Computed values

At the PBEsol level, Mo3Ag (space group #221) shows an elastic tensor component C44 of 162.6 GPa, an unscreened plasma energy averaged over polarisation directions of 6.783 eV, a direction-averaged ρλ of 7.401 10⁻¹⁶ Ω m², a ν (Hill average) of 0.324, an aggregate compressional wave velocity V_P of 5.917 km s⁻¹ and a speed of sound (shear waves, polycrystal) of 3.018 km s⁻¹.
At the PBEsol level, SrMg3O4 (space group #221) shows a Voigt–Reuss–Hill shear modulus of 88.86 GPa, a VRH-averaged elastic modulus E of 216.5 GPa, a highest zone-center phonon frequency of the computed cell of 582.9 cm^-1, a ν (Hill average) of 0.218, an aggregate compressional wave velocity V_P of 7.921 km s⁻¹ and a speed of sound (shear waves, polycrystal) of 4.757 km s⁻¹.